Formula & Symmetry & System & Theory & Workfunction [eV] \\
\hline
ZnPtAs2 & R3m & (11-20) surface, 6.1 Å film & DFT-PBE & 4.9 \\